Simulation summary

Formula, Symmetry, Case, Theory, Remark, Result
α-AlF3, -, W_i defect, DD-RSH-CAM, this charge state isn't settled, "shortest W–F bond length, q = +5 1.90 angstrom; shortest W–F bond length, q = +4 1.97 angstrom; shortest W–F bond length, q = +3 2.03 angstrom; shortest W–F bond length, q = +2 2.02 angstrom; shortest W–F bond length, q = +1 2.07 angstrom; shortest W–F bond length, q = 0 2.01 angstrom"
CaF2, Fm-3m, W on Ca's site, HSE06, -, "shortest W–F bond length, q = +4 1.89 angstrom; tungsten displacement from the lattice site in the +4 charge state 0.03 angstrom; shortest W–F bond length, q = +3 1.98 angstrom; tungsten displacement from the lattice site in the +3 charge state 0.03 angstrom; shortest W–F bond length, q = +2 2.09 angstrom; tungsten displacement from the lattice site in the +2 charge state 0.00 angstrom"